DFT results

Task: estimate the HSE06 on r2SCAN geometries result for a Zn atom (neighbours O at 1.91, 1.97 and 2.00 Å; H at 1.64 Å; nearest metal Zn at 2.72 Å; 1.64 Å from the defect) at an O vacancy holding one H (charge 0; as H on metal; the missing O was bonded to 1 In and 3 Zn; nearest metals Zn at 2.0 Å, Zn at 2.2 Å, Zn at 2.3 Å, In at 2.4 Å and Zn at 2.7 Å) in a-In-Zn-O (cation ratio In:Zn = 1:2) (remark: not checked against measurements; a learned potential made the glass; it may ionize in a larger cell; the isotropic part lacks core polarization; this form is never the stable one in HSE06).
Answer: A<sub>iso</sub>(⁶⁷Zn) 12.3 MHz, ⁶⁷Zn hyperfine tensor eigenvalue closest to zero 11.2 MHz, ⁶⁷Zn hyperfine tensor eigenvalue of second-largest magnitude 11.4 MHz and largest-magnitude ⁶⁷Zn A-tensor principal component 14.3 MHz

Q: What does harmonic transition-state theory on rev-vdW-DF2 give for CCHCHCCCO* → CCHCHCC* + CO* on Ir(211) (remark: this method missed its lab check on barriers)?
A: The 200 °C forward rate constant, log10(k/s⁻¹) is 11.3, the 300 °C forward rate constant, log10(k/s⁻¹) is 11.8, the 400 °C forward rate constant, log10(k/s⁻¹) is 12.1 and the log10 of the reverse rate constant in s⁻¹ at 300 °C, per site at unit coverages is -1.3.